DFT results

| Compound | Symmetry | System | Theory | Remark | Energy of formation [eV] |
|---|---|---|---|---|---|
| ZrTiNbN₃ | I4mm | neutral Vac_Nb, 30-site supercell, all Δμ = 0 relative to the elemental phases | DFT (r2SCAN) | doubtful | 0.58 |
| La₂TeH₄ | R3̄m | neutral Vac_La, 49-site supercell, all Δμ = 0 relative to the elemental phases | PET-OMAD-S (machine-learned potential) | - | 5.93 |
| Ca₂Pt₄CuSi₃ | P4̄m2 | neutral Ca_Si (4-fold site), 30-site supercell, all Δμ = 0 relative to the elemental phases | DFT (PBEsol) | - | 1.01 |
| Ag₃GaBi₃S₈ | R3̄m | neutral Agᵢ, 30-site supercell, all Δμ = 0 relative to the elemental phases | r²SCAN+D3(BJ)+SOC | doubtful: it includes the strain energy of another functional's geometry | -0.64 |